DFT results

MgIrLi2 in F-43m, No. 216 by LDA => lowest zone-centre optic mode frequency (negative when imaginary) 217.6 cm-1
BaSr2ZnSb2O in I4mm by r²SCAN => calculated density 4.711 g/cc, average nearest-neighbor distance ⟨d_NN⟩ 2.735 Å, unit-cell parameter a 4.860 Å, length of lattice vector c 19.03 Å, mean distance between the Zn site and its first-shell neighbors 2.008 Å
MgPdO3 in P6_3/mmc, No. 194 by MGGAC => average electron effective mass 1.58 m₀
Ti8CoPd3 in P4/mmm, No. 123 by MACE-MPA-0 (machine-learned potential) => elastic stiffness coefficient c44 73.88 GPa, ν_VRH 0.355, longitudinal sound velocity v_l (polycrystalline) 5.835 km s⁻¹, transverse sound velocity v_t of the polycrystalline aggregate 2.769 km s⁻¹, θ_D from the mean sound velocity 371.2 K
AuCu4Ni2 in P-1, No. 2 by GGA-PBEsol (remark: without LO-TO splitting) => highest optical phonon frequency at Γ 242 cm-1
Cs2PbTe2 in Ibam, No. 72, (001) biaxial strain, ε = -1.2% by HSE => distance from Te to its farthest first-shell neighbor 3.147 Å, relative change in the (001) interplanar spacing 0.847 %
YCu2BiO2Se2 in Cmm2, No. 35 by GW (G0W0@r²SCAN) => theoretical minimum vertical band gap 1.838 eV
EuIn2 in Imma, No. 74 by GGA-PBEsol => bulk elastic modulus 44 GPa